Computed values

ZrIr<sub>3</sub>B<sub>2</sub> in P6/mmm, no. 191
functional: r²SCAN
volume: 12.9 Å3/atom